Simulation summary

| formula | space group | theory | result |
|---|---|---|---|
| CoGaHfNi | F-43m | DFT (PBEsol) | degree of spin polarisation around E_F -18.65 % |
| AsClSr2 | R-3m | DFT (PBEsol) | calculated band gap 1.22 eV |